According to r2SCAN, Sr3Ni4In4 in I-43m has an interband ε2 (3 eV) of 8.5 and an interband ε2 (5 eV) of 4.6.
At the r2SCAN level, rhombohedral Cu2MnS8Ti3 in R-3m, rhombohedral shows a shear modulus of 37.7 GPa, a Young's modulus of 99.2 GPa, a Poisson ratio of 0.32, a density of 3.86 g/cm³, a hydrostatic bulk modulus of 89.8 GPa and a universal anisotropy index of 0.39.